Calculated properties

Within DFT-PBEsol, GaAs in F4̄3m (in shear on (111) along [1-10], other stresses relaxed) (remark: the same calculation in r2SCAN missed its lab check) is found to have an ideal shear strength (first maximum of the true stress) of 5.85 GPa. Within optB88-vdW//rev-vdW-DF2, the reaction Mo(cyclo[CCHCHCHCHCH])(C6H6)* → Mo(C6H6)* + cyclo[CCHCHCHCHCH]* on Mo/Si-terminated tetragonal MoSi2(110) (remark: this method puts whole depositions too far uphill) is found to have a ΔE_rxn (species adsorbed separately) of 0.16 eV. Ce-doped tetragonal Hf₀.₅Zr₀.₅O₂ (P42/nmc) with 12.5% of the cation sites substituted (clamped to the polar phase's (001) plane at 0% biaxial strain, in its own lowest orientation, one quasi-random Hf14Zr14Ce4O64 cell) was studied in DFT (LDA) (remark: the same calculation in r2SCAN+rVV10 missed its lab check), where its relative energy with respect to the ferroelectric Pca2_1 film equals 21.0 meV per formula unit. Within RPBE//rev-vdW-DF2, adsorbed NH₃ on Rh(211) (cyclopentadienyl precoverage 1.7 nm⁻²) (1.78 nm² cell) (remark: the same calculation in rev-vdW-DF2 missed its lab check on clean surfaces; the search may have missed a lower arrangement of the layer) is found to have an adsorption energy E_ads (negative = bound) of -0.48 eV. Within ωB97M-V//PBE0-D3(BJ), the gas-phase reaction Zr(OtBu)4 → Zr(OH)(OtBu)3 + Me2C=CH2 (remark: not checked against measurements) is found to have a ΔGr at 298 K and 1 bar of 18 kJ/mol and a ΔGr at 500 K and 1 bar of -22 kJ/mol. polar orthorhombic (Pca21) HfO2 with Gd on 6.25% of the cation sites and compensating vacancies on 1.56% of the O sites (clamped to the polar phase's (111) plane at -2% biaxial strain, in its own lowest orientation, one quasi-random Hf30Gd2O63 cell) was studied in HSE06 on r²SCAN+rVV10 geometries (remark: not checked against measurements), where its relative energy with respect to the ferroelectric Pca2_1 film equals -0.7 meV per formula unit. Within DFT-HSE06, Ca on La's site next to N on O's site in rhombohedral LaAlO3 in R-3c (in its lowest form at each charge) (remark: not checked against measurements) is found to have an E(+2/+3) - E_VBM of 1.36 eV. the gas-phase dissociative ionization e⁻ + Sc(NH2)(OiPr)2 → Sc(OiPr)2 + NH2⁺ + 2 e⁻ was studied in B2GP-PLYP-D3(BJ)//ωB97X-D3(BJ) (remark: not checked against measurements), where its thermochemical onset at 0 K equals 15.30 eV.